First-principles data

ZrAl2Sn (Pmm2)
functional: LDA
remark: doubtful
mean Fermi velocity ⟨v_F⟩: 4.835 10⁵ m/s

ZrAl2Pb (Pmm2), cell parameters taken from ZrAl2Sn
functional: GGA-PBE
remark: doubtful
mean Fermi velocity ⟨v_F⟩: 4.839 10⁵ m/s

AlCu3 (Pmm2), cell parameters taken from NiCu3
functional: GGA-PBEsol
remark: doubtful
mean Fermi velocity ⟨v_F⟩: 8.113 10⁵ m/s

PdPt2 (P-3m1), cell parameters taken from PdNi2
functional: GGA-PBEsol
mean Fermi velocity ⟨v_F⟩: 4.812 10⁵ m/s
Drude ħω_p (rms average over x, y and z): 9.859 eV
bare in-plane plasma frequency ω_p,ab: 9.849 eV
bare c-axis plasma frequency ω_p,c: 9.879 eV
orientationally averaged ρλ figure of merit: 3.419 10⁻¹⁶ Ω m²
bulk resistivity × MFP, basal plane: 3.449 10⁻¹⁶ Ω m²